Computed values

formula; system; method; remark; result
second transition state in the aqueous cleavage of the Si-O bond of Si(OSiH3)3-OH (a cluster model of SiO2) by F⁻ with NH4⁺; "3 further explicit waters, etchant at 1 mol/L, its parts already together, associative path; at this point: Si-O breaks and H transfer"; B3LYP-D4/C-PCM; -; "Si–O distance to the leaving group 2.316 Å; imaginary frequency magnitude 134 cm-1"
the reaction cyclo[CH(SiCl3)CHCHCHCH]* → cyclo[CH(SiCl2)CHCHCHCH]* + Cl* on Si/Ti-terminated Ti5Si3(0001); -; harmonic transition-state theory on r²SCAN+rVV10//rev-vdW-DF2; "the same calculation in rev-vdW-DF2 missed its lab check on barriers; run without spin, with rev-vdW-DF2's change with spin added; the program warned about an electronic state"; "log10(k_f/s⁻¹) at 200 °C 7.0; log10(k_f/s⁻¹) at 300 °C 8.0; log10(k_f/s⁻¹) at 400 °C 8.7; log10 k_b (s⁻¹ per site, unit coverages) at 300 °C -16.8; log10 of the reaction probability per incident gas molecule at 300 °C 0.0"
Hf(NEtMe)4 adsorbed on bare bixbyite Y2O3(111); molecular adsorption, coverage 0.52 nm⁻²; RPBE-D3//r²SCAN+rVV10; not checked against measurements; energy of adsorption, negative when adsorption is favorable -2.74 eV
V-doped 2H-WSe2 (P63/mmc, 12.5% of W sites substituted, 2.0×10²¹ cm⁻³); neutral dopants periodically arranged in the layered bulk, cell fixed to the undoped r2SCAN+rVV10 one, spin-orbit interaction omitted; TASK on r²SCAN+rVV10 geometries; not checked against measurements; "dopant-induced shift ΔE of the lowest-lying sublevel of the minority-spin valence-band edge -0.605 eV; spectral weight of the lowest minority-spin level formed by the splitting of the top of the valence band 18 %; ΔE_VBM (doped − undoped, 2nd-lowest sublevel, minority spin) 0.424 eV; spectral weight of the second-lowest minority-spin level derived from the valence-band edge 81 %"